Task: estimate the r²SCAN+rVV10 with independent particles and r²SCAN+rVV10's gap result for GaTeI (Pnnm) (gap: own, wavelength: 589, thickness: 500).
Answer: independent-particle electronic dielectric constant 7.46

Task: estimate the DFT (PBEsol) result for D019 Mg3Sn.
Answer: room-temperature resistivity 15.7 micro-ohm cm

Task: estimate the r²SCAN+rVV10 result for Ba3H2I4 (P21/m).
Answer: formation energy per atom -1.59 eV/atom

Q: What does hybrid DFT (HSE06) give for AuSiP (P63mc, #186)?
A: The magnetization M is 0.00 Bohr magnetons per atom.

Task: estimate the DFT (r2SCAN) result for LiSbSe2 (C2/c, #15).
Answer: formation energy per atom -0.72 eV/atom

Task: estimate the DFT (r2SCAN) result for KBiMo2O8 (I222, #23).
Answer: magnetization M 0.00 Bohr magnetons per atom

Task: estimate the phonons alone in PBEsol, at 300 K result for LiSr2NiN2 (Pmmm, #47).
Answer: electronic mean free path ℓ at T = 300 K 62.0 nm

Q: What does DFT (r2SCAN) give for NaLiWO4 (Cc, #9)?
A: The formation energy per atom is -2.35 eV/atom.

Task: estimate the HSE06+D3 result for MoSeS (R3m, #160).
Answer: magnetization M 0.00 Bohr magnetons per atom

Q: What does DFT (r2SCAN) give for ScZr3N4 (Pm-3m)?
A: The magnetization M is 0.00 Bohr magnetons per atom.

Q: What does r²SCAN+rVV10 give for Y3GePo2 (P-3m1, #164)?
A: The magnetization M is 0.00 Bohr magnetons per atom.

Q: What does r²SCAN, Reuss's bound at 300 K give for Pa2Os3Al9 (Cmcm, #63)?
A: The bulk modulus (Reuss bound) at 300 K calculated with r²SCAN is 152 GPa.

Task: estimate the PBEsol, fully quasi-harmonic result for CsCl-type ScAl.
Answer: mean linear thermal expansion coefficient at 300 K (full QHA, PBEsol) 13.9 ppm/K

Task: estimate the anisotropic Eliashberg theory in r²SCAN result for BaSr (Pm-3m, #221).
Answer: T_c (anisotropic Eliashberg, r2SCAN) 0.0 K

Task: estimate the r²SCAN+D4 result for Ge2TeI2 (R-3m).
Answer: V/N 32.2 Å³/atom

Q: What does r²SCAN+rVV10 give for CuMg2I2Br3 (P21/m)?
A: The V/N is 28.7 Å³/atom.